First-principles data

Q: What does r2SCAN+rVV10//rev-vdW-DF2 give for H$_{2}$ on Mo(321) in the presence of preadsorbed Cp (2.4 × 10¹⁴ cm⁻²) (periodic surface cell of 1.67 square nanometres) (remark: the same calculation in rev-vdW-DF2 missed its lab check on clean surfaces; the layer has a lower arrangement that the search missed)?
A: The adsorption energy, with more negative values meaning stronger binding is -0.56 eV.

Task: estimate the ωB97M-V//r2SCAN+rVV10 result for adsorbed Mo(CO)6 on an isolated S-deficient MoS2 monolayer, one out of every 16 upper-face S atoms being absent (coverage 0.72 per nm², intact) (remark: not checked against measurements; at best metastable, as a reacted form is lower in r2SCAN+rVV10).
Answer: E$_{ad}$ (negative values indicate attraction to the surface) -0.55 eV